DFT results

amorphous SiO2 with 4.1 OH per nm², bis(ethylcyclopentadienyl)ruthenium adsorbed on a full inhibitor layer of (diethylamino)trimethylsilane (bound by SiMe3(NEt2) + H* → SiC3H9* + C4H11N; 2.8 per nm²), 1.45 nm² cell | transition-state theory on optB88-vdW//r2SCAN+rVV10 (remark: not checked against measurements; one patch of a glass that a learned potential made; the slab has a lower form; with estimated vibrations) | log10(k_des/s⁻¹) for molecular desorption at 150 °C: 9.3 | log10(k_des/s⁻¹) for molecular desorption at 250 °C: 11.0 | log10(k_des/s⁻¹) for molecular desorption at 350 °C: 12.2
two-atom system of uncharged F and Sr in free space, lowest electronic state found, spin-unrestricted | scalar-relativistic r2SCAN | ⟨S²⟩ value at R = 1 Å: 0.75 | ⟨S²⟩ value at R = 1.1 Å: 0.75 | ⟨S²⟩ value at R = 1.2 Å: 0.75 | ⟨S²⟩ value at R = 1.3 Å: 0.75 | ⟨S²⟩ value at R = 1.4 Å: 0.75 | ⟨S²⟩ value at R = 1.5 Å: 0.75
reaction intermediate of AlCl3 + BH3 → AlHCl2 + BH2Cl (ligand exchange, gas phase), singlet, with both the old and the new bonds | PW6B95-D3(BJ)//ωB97X-D3(BJ) (remark: not checked against measurements) | enthalpy minus the summed enthalpies of the isolated reactants, all at 298 K: -87.5 kJ/mol
gaseous Zn(NHMe), name: (methylamido)zinc | PBE0-D3(BJ)//ωB97X-D3(BJ) (remark: not checked against measurements) | vertical IP: 7.69 eV | vertical electron affinity: 1.03 eV | adiabatic electron affinity (AEA): 1.18 eV | anion vertical detachment energy: 1.36 eV
Sb-doped SiGe (F-43m, 6.25% of Si sites substituted, 1.5×10²¹ cm⁻³), ordered alloy, periodic array of neutral dopants, at the undoped r2SCAN lattice, no spin-orbit coupling | r²SCAN (remark: not checked against measurements) | electron Fermi energy (EF − Ec) from the unperturbed host band structure at the same carrier concentration: 0.359 eV | D(EF) for rigid bands of the pure host at matched electron density: 6.9e+21 per eV per cm³
otherwise H-covered Si(001)-2×1, band of the antisymmetric stretch of H bonded to two Si (one mode per cell) at the reacting site after the step Cl* + H* → HCl(g) (with both atoms from the first of two neighbouring top atoms that aren't dimerised (SiH-Cl and SiH-H); each site atom also has an outer H), 2.4 nm² cell | r2SCAN+rVV10 (remark: not checked against measurements; this method's intensities are noisy on Si and Ge, and weak ones by twofold or more; the product may have lower forms) | IR intensity per cell with the field normal to the surface: 5.5 km/mol
amorphous InGaZnO4 generated with a cooling rate of 3 K/ps, Ga atom (bonded to 5 O; 3.17 Å from the defect) at an O vacancy holding one H (charge +1; as H on metal; the missing O was bonded to 3 In and 1 Zn; nearest metals In at 2.1 Å, In at 2.1 Å, In at 2.5 Å, Zn at 2.7 Å and Ga at 3.1 Å) | r²SCAN (remark: such values missed their lab check; a learned potential made the glass) | ⁷¹Ga quadrupole coupling C_Q (eQV_zz/h): -16.1 MHz | EFG tensor asymmetry: 0.72
NH2/NH-terminated amorphous Si3N4 (4.3 NH2/nm², 4.3 NH/nm²), inhibitor layer of acetic acid (bound by AcOH + NH2* → C2H3O2* + NH3), 1.16 nm² cell | optB88-vdW//r2SCAN+rVV10 (remark: r2SCAN+rVV10 missed its lab check on layers' densities and losses; one patch of a glass that a learned potential made; the slab has a lower form) | reaction energy per added molecule from 0 to 0.9 per nm²: -0.79 eV | reaction energy per added molecule from 0.9 to 1.7 per nm²: -0.63 eV | reaction energy per added molecule from 1.7 to 2.6 per nm²: -0.54 eV | reaction energy per added molecule from 2.6 to 3.4 per nm²: -0.57 eV | reaction energy per added molecule from 3.4 to 4.3 per nm²: -0.48 eV
TiN(111) + 1 ML O (next-layer N sites) + 1/3 ML H (on O), reaction O-H* + HfCl4 → O-HfCl3* + HCl at a full inhibitor layer of trimethoxy(propyl)silane (bound by Si(nPr)(OMe)3 + H* → SiC5H13O2* + CH4O; 1.8 per nm²), 1.62 nm² cell | r2SCAN+rVV10 (remark: not checked against measurements; other bonds change too) | ΔE, separated reactants → adsorbed products: -0.29 eV
NiSi (space group Pnma), (001) surface, outer planes as cut: Ni/Ni/Si/Si at depths of 0.0/0.7/1.3/2.2 Å, axes: 5.2 × 3.4 × 5.6 Å | r2SCAN+rVV10//rev-vdW-DF2 (remark: not checked against measurements) | work function Φ: 4.25 eV [experiment: NiSi (Pnma): work function 4.82 eV]
Ru(0001), with a full layer of H in fcc hollows, surface Ru atom (bonded to 2 H and 9 Ru; level with the adsorbate-free surface's top heavy atom) beside intact adsorbed Zr(NMe2)4, coverage 0.99 per nm² | r2SCAN+rVV10 (remark: partly dissociated, with a bond stretched by over 18%; a bond of the surface opens) | smallest bonded Ru–H distance: 1.88 Å | longest Ru–H bond: 1.89 Å | minimum bond distance r_min(Ru–Ru): 2.59 Å | Ru-Ru bond length (max): 2.72 Å
reaction AsO2F(g) → AsOF(g) + O(g) | r2SCAN-D4//ωB97X-D3(BJ) (remark: not checked against measurements) | D_0: 2.81 eV
LuOs3B2 (space group P6/mmm), r2SCAN structure | r2SCAN with spin–orbit coupling + Boltzmann transport with a constant mean free path (remark: the same calculation in r2SCAN missed its lab check; the mean Hall coefficient's sign depends on the scattering that is assumed) | ordinary Hall effect (OHE) coefficient in a weak a-axis magnetic field at 295 K (negative for electrons): 0.882 ×10⁻¹⁰ m³/C | low-field ordinary RH (295 K, H ∥ c): 1.02 ×10⁻¹⁰ m³/C | directionally averaged low-field Hall coefficient R0 at T = 295 K: 0.929 ×10⁻¹⁰ m³/C
ZnO, H_i–V_Zn complex, charge 0, spin 1/2, about C1 symmetry, nucleus: Zn with 4 O at 1.94 to 2.00 Å, 2.0 Å from the atom with the most spin, the lower in isotropic coupling's size of 2 such | PBEsol on HSE06 geometries | eQV_zz/h (⁶⁷Zn): 11.7 MHz | Voronoi atomic spin population ρ: 0.012 electrons
the gas-phase dissociative electron attachment e⁻ + InMe2(NH3) → InMe2⁻ + NH3 | r2SCAN-D4//ωB97X-D3(BJ) (remark: not checked against measurements) | thermochemical threshold at 0 K: -0.64 eV
GaN (space group P6_3mc), ordered alloy formed by replacing 1 out of every 6 Ga atoms with In, wurtzite structure, neutral Ga5InN6 cell of symmetry P31m, in tension along [0001], other stresses relaxed | r²SCAN | length of the most stretched Ga–N bond at 0% tensile strain: 1.967 Å | length of the most stretched Ga–N bond at 1% tensile strain: 1.979 Å | length of the most stretched Ga–N bond at 2.5% tensile strain: 1.999 Å | length of the most stretched Ga–N bond at 5% tensile strain: 2.039 Å | length of the most stretched Ga–N bond at 7.5% tensile strain: 2.090 Å | length of the most stretched Ga–N bond at 10% tensile strain: 2.155 Å
dissociation of adsorbed SiHF2 into SiHF* and F* on Si-terminated NbSi2(10-12) | r2SCAN+rVV10//rev-vdW-DF2 (remark: not checked against measurements; the surface itself rearranges) | reaction energy for separately adsorbed reactants and products: -0.10 eV
zinc-blende GeSi (space group F-43m), O on Ge's site | DD-RSH-CAM (remark: a further charge may be stable) | maximum stable charge state, q_max: 0.00 e | lowest stable charge state q: -1 e
fragmentation pathway [VBr2]⁺ → VBr + [Br]⁺ (gas phase) | ωB97M-V//ωB97X-D3(BJ) (remark: not checked against measurements) | energy of dissociation at 0 K: 6.68 eV
gaseous SbCl2(SH), name: dichloro(sulfanyl)antimony | ωB97X-D3(BJ) | distance from the antimony centre to a ligand chlorine atom: 2.330 Å | distance between Sb and S: 2.380 Å | θ_Cl-Sb-Cl: 95 degrees | smallest angle between Sb–Cl and Sb–S bonds at the same Sb atom: 97 degrees | widest Cl–Sb–S angle: 98 degrees
Cu adatom on a freestanding 2H-MoSe2 monolayer | dielectric-dependent range-separated hybrid r2SCAN (remark: the defect holds the carrier little better than the perfect sheet does; a charge is only barely stable; such values missed their lab check) | (0/-1) thermodynamic transition level above the valence band edge: 2.41 eV | (0/-1) thermodynamic transition level below the conduction band edge: 0.03 eV | defect level ε(0/-1) with respect to the vacuum level: -3.58 eV
gaseous ScCl2I, name: dichloroiodoscandium | ωB97X-D3(BJ) | Hirshfeld charge on Sc: 0.62 e | Hirshfeld charge q(Cl) per atom: -0.23 e | Hirshfeld charge on I: -0.16 e
single Bi atom on freestanding graphene with a divacancy whose 4 edge carbons each bind a single H, where it lands, in a periodic sheet of 74 atoms | r2SCAN+rVV10 | work function on the adatom side of the sheet: 4.00 eV
an isolated pair of neutral K and Ni atoms, lowest electronic state found, classical scattering by the repulsive part of the potential, by centre-of-mass energy | scalar-relativistic MP2 (remark: not checked against measurements; less sure, as one determinant describes the pair poorly; far from CCSD(T), as second order isn't enough) | σm at 100 eV: 3.00 Å² | σm at 300 eV: 1.82 Å² | σm at 1000 eV: 0.988 Å² | σm at 3000 eV: 0.481 Å²